Formula & Space group & System & Method & Remark & Result \\
\hline
cesium auride oxide (Cs3AuO) & P63/mmc & - & vdW-DF3-opt1 & - & theoretical minimum direct band gap 1.416 eV \\
Ba2Cu3Se2O2 & I4/mmm & (100) surface, 6.0 Å film & r²SCAN & - & surface energy σ 0.76 J/m^2 \\
Mg5La4Y & P4/mmm & - & GGA-PBEsol & - & formation energy -0.09 eV atom⁻¹ \\
Ti2NbRh3 & P4/mmm & - & optB86b-vdW & - & density of states N(E) averaged over approximately E_F ± 0.4 eV 0.989 states/eV per atom \\
Cs2AgNbSe4 & Fddd & W substituting for Nb, 1 in 4 & HSE06 & doubtful: it includes the strain energy of another functional's geometry & energy of substitution 2.65 eV \\
GaS2 & P-1 & Cd_Ga, 1 in every 12 substituted & r2SCAN+D3(BJ) & - & total magnetization of the cell 1 Bohr magnetons; largest atomic spin magnetic moment 0.206 Bohr magnetons \\
MgIr4 & I4/m & (110)-oriented surface, 17.2 Å thick layer & HSE06 & - & E_vac − E_F 5.15 eV \\
Ir2In3 & P-3m1 & (0001)-oriented surface, 11.0 Å thick layer & GGA-PBEsol & - & surface energy σ 1.14 J/m^2 \\
KTcCl3 & Cc & Se_Cl (site 1 of 6), 1 in every 24 substituted & r2SCAN+rVV10 & - & total magnetization of the cell 1 Bohr magnetons; largest atomic spin magnetic moment 0.427 Bohr magnetons \\
stannous oxalate (SnC2O4) & C2/c & P_C, 1 in every 12 substituted & r2SCAN+rVV10 & - & total magnetization of the cell 1 Bohr magnetons; largest atomic spin magnetic moment 0.109 Bohr magnetons \\
Zr4AlC2Sb & P-6m2 & V_Sb^{×}, 32-atom simulation cell & r²SCAN & - & average displacement of first-nearest-neighbor atoms away from the defect site -0.011 angstrom; maximum host-atom displacement Δr_max 0.064 angstrom \\
ZrCd3 & Pm-3m & (111) surface, 12.5 Å film & r²SCAN & - & density of states N(E) averaged over approximately E_F ± 0.2 eV 0.804 states/eV per atom \\
Ag5Cu3 & C2/m & (100)-oriented surface, 4.5 Å thick layer & GGA-PBEsol & doubtful & E_vac − E_F 4.39 eV \\
Y3PdAuAgIn3 & P3 & In_Y^{×}, 27-atom simulation cell & GGA-PBEsol & - & density of states N(E) averaged over approximately E_F ± 0.4 eV 0.445 states/eV per atom \\
TaCu5 & P4/mmm & (101)-oriented surface, 5.2 Å thick layer & HSE06 & doubtful: it includes the strain energy of another functional's geometry & surface energy σ 1.84 J/m^2 \\
Ca3MgO4 & Cmmm & In_Mg, 1 in every 4 substituted & GGA-PBEsol & doubtful & total magnetization of the cell 0.112 Bohr magnetons; largest atomic spin magnetic moment 0.028 Bohr magnetons \\